crystal	space group	case	functional	remark	result	experiment
tetragonal MgCdGe2P4	I-4	-	DFT (r2SCAN)	-	volume per atom 22.2 Å³/atom	-
monoclinic BaPbSi2O6(001) slab	P2_1	-	band alignment in G0W0 (on r2SCAN's bands)	-	E_vac − E_VBM (G0W0, lowest-energy surface) 6.72 eV; EA (G0W0, most stable surface) 0.63 eV	-
orthorhombic Sc4Sb3Se(201) slab	Cmmm	-	DFT (r2SCAN)	on (201), next to Sb and Sc	activation barrier Ea for H2(ads) dissociation calculated with the r2SCAN functional 1.59 eV; H2 dissociation barrier starting from the gas-phase molecule at the r2SCAN level 1.389 eV; H2 dissociation TS energy (r2SCAN) 1.39 eV	-
Y15PdAu16	Fm-3m	(311) surface	DFT (r2SCAN)	-	specific surface energy 1.13 J m-2	-
triclinic Sr24MnIr7O48	P-1	-	DFT (r2SCAN)	-	calculated band gap 0.00 eV	-
rhombohedral perovskite BiAlO3	-	oxygen vacancy (V_O)	r2SCAN, against HSE06's band edges	-	depth of the V_O donor level below the conduction band edge 1.07 eV; deepest defect energy level (above the VBM or below the CBM, whichever is closer) 1.07 eV; acceptor level above the VBM 3.95 eV	-
orthorhombic SrCaSi	Pnma	-	DFT (r2SCAN)	-	shear modulus G 25 GPa; Young's modulus of elasticity 61 GPa	-
hexagonal TiCuIn	P6_3/mmc	-	DFT (r2SCAN)	-	formation energy from the elements -0.15 eV per atom	-
rhombohedral Sc17B36Te(01-12) slab	R-3m	-	DFT (r2SCAN)	-	specific surface energy 2.12 J m-2	-
orthorhombic LiGdO2	Pnma	-	DFT (r2SCAN)	-	formation energy from the elements -3.07 eV per atom	-
NaTaO3	Pnma	-	DFT (r2SCAN)	-	volumetric mass density 6.53 g/cm^3; energy relative to competing phases 196 meV atom⁻¹; E_coh per atom 6.21 eV per atom	density = 7.127 g/cm³ (single crystal)
tetragonal La4Mg(001) slab	I4/mmm	-	r2SCAN+rVV10	-	WF 2.84 eV	-
rhodarsenide (Rh2As)	-	(210) surface	RPBE	-	E_ads(H) from RPBE -0.55 eV; CO adsorption energy (RPBE) -1.788 eV; RPBE adsorption energy difference ΔE_H − ΔE_CO 1.24 eV	-
Mg4Mo2O9	C2/c	-	DFT (r2SCAN)	-	shear modulus G 72 GPa; Young's modulus of elasticity 187 GPa	-
tetragonal Hf2Rh3Cd(001) slab	P4/mmm	-	DFT (r2SCAN)	-	r2SCAN-calculated adsorption energy E_ads for H2O -0.46 eV; r2SCAN-calculated adsorption energy E_ads for NH3 -0.52 eV; r²SCAN relative adsorption energy ΔΔE_ads(H2O − NH3) 0.058 eV	-
cubic Ni2NbSb	Fm-3m	-	DFT (r2SCAN)	-	formation energy from the elements -0.04 eV per atom	-
trigonal FeCo4Ga(10-11) slab	P3m1	-	DFT (r2SCAN)	-	specific surface energy 2.34 J m-2	-
orthorhombic Cu3Co9O16	C222	-	DFT (r2SCAN)	the magnetic order is undecided	net magnetization 0.00 μB/atom	-
tetragonal Cu4Ag3	I4/mmm	-	DFT (r2SCAN)	-	net magnetization 0.00 μB/atom	-
orthorhombic Sr3PdAs2	Pnma	cobalt interstitial (Co_i)	r2SCAN+rVV10, against HSE06's band edges	-	donor energy level below the bottom of the conduction band 0.06 eV; deepest defect energy level (above the VBM or below the CBM, whichever is closer) 0.06 eV	-
orthorhombic Sm3GaS6(110) slab	Pnnm	-	DFT (r2SCAN)	-	specific surface energy 0.69 J m-2	-
hexagonal GdHg2	P6/mmm	-	DFT (r2SCAN)	-	site magnetic moment (max.) 7.32 μB; μ0M 1.22 T; abs(P(EF)) 26 %; energy of the lowest non-ferromagnetic order relative to the ferromagnetic state 5 meV per magnetic atom	-
chalcopyrite silver gallium selenide	-	-	r2SCAN+rVV10	-	K0 60 GPa	bulk modulus = 54.8 GPa (chalcopyrite)
hexagonal NaBeAs(0001) slab	P6_3/mmc	-	r2SCAN+rVV10	-	specific surface energy 0.71 J m-2	-